First-principles data

With CHGNet 0.3.0 (machine-learned potential), we obtain for monoclinic copper germanium sulphide (+2% biaxial strain in the (001) plane) an energy relative to the unstrained structure of 2.342 meV/atom and an average in-plane stress (σ_xx + σ_yy)/2 (tensile > 0) of 1.124 GPa.
With PET-OMAD-S (machine-learned potential), we obtain for WTiO₄ (space group #65) (+4.5% uniaxial strain along [100]) an energy relative to the unstrained structure of 32.00 meV/atom and a uniaxial stress (tension positive) of 20.93 GPa.
Calculations on MgGd₂Ge₂ (space group #127) (-0.75% uniaxial strain along [001]) with MACE-MPA-0 (machine-learned potential) yield an energy relative to the unstrained structure of 0.494 meV/atom and a uniaxial stress (tension positive) of -0.896 GPa.
Calculations on 4H-germanium carbide (space group #186) (+2% biaxial strain in the (0001) plane, other dimensions held) with MACE-MPA-0 (machine-learned potential) yield an energy relative to the unstrained structure of 14.14 meV/atom and an average in-plane stress (σ_xx + σ_yy)/2 (tensile > 0) of 8.862 GPa.
With HSEsol, we obtain for WMoO₆ (space group #99) (+1.6% uniaxial strain along [100], other dimensions held) (remark: doubtful: it includes the strain energy of another functional's geometry) an energy relative to the unstrained structure of 15.83 meV/atom.
With PBEsol, we obtain for In₆AsSb₅ (space group #156) (+3% biaxial strain in the (0001) plane) an energy relative to the unstrained structure of 15.64 meV/atom and an average in-plane stress (σ_xx + σ_yy)/2 (tensile > 0) of 2.419 GPa.
Calculations on MoZrSe₄ (space group #187) (+2% biaxial strain in the (0001) plane, other dimensions held) with LDA yield an energy relative to the unstrained structure of 10.52 meV/atom and an average in-plane stress (σ_xx + σ_yy)/2 (tensile > 0) of 3.678 GPa.
With MACE-MPA-0+D3(BJ) (machine-learned potential), we obtain for TiSiC₂ (space group #156) (+3% biaxial strain in the (0001) plane, other dimensions held) an energy relative to the unstrained structure of 27.27 meV/atom and an average in-plane stress (σ_xx + σ_yy)/2 (tensile > 0) of 11.65 GPa.
With MACE-MPA-0 (machine-learned potential), we obtain for Bi₂TiFeO₆ (space group #38) (-3% biaxial strain in the (001) plane) an energy relative to the unstrained structure of 16.18 meV/atom and an average in-plane stress (σ_xx + σ_yy)/2 (tensile > 0) of -5.361 GPa.
With PET-OMat-S (machine-learned potential), we obtain for IrCo₂Pt (space group #12) (+2% biaxial strain in the (001) plane, other dimensions held) an energy relative to the unstrained structure of 14.65 meV/atom and an average in-plane stress (σ_xx + σ_yy)/2 (tensile > 0) of 8.538 GPa.
With PET-MAD-S 1.6 (machine-learned potential), we obtain for Cs₂HgO₂ (space group #139) (+2% biaxial strain in the (001) plane) an energy relative to the unstrained structure of 2.133 meV/atom and an average in-plane stress (σ_xx + σ_yy)/2 (tensile > 0) of 0.585 GPa.
With PET-MAD-S 1.6 (machine-learned potential), we obtain for Al₂NP (space group #160) (-1.5% biaxial strain in the (0001) plane) an energy relative to the unstrained structure of 4.933 meV/atom and an average in-plane stress (σ_xx + σ_yy)/2 (tensile > 0) of -3.595 GPa.